Calculated properties

When orthorhombic MgAlSiP3 in C222_1 is calculated with r2SCAN, the bulk elastic modulus is 83 GPa. When BiNiO3 in Pnma is calculated with r2SCAN, the mean atomic volume is 12.2 Å3/atom.